DFT results

r²SCAN gives Cr3MnB2 (space group #42) a shear modulus μ of 188.7 GPa and an E of 444 GPa.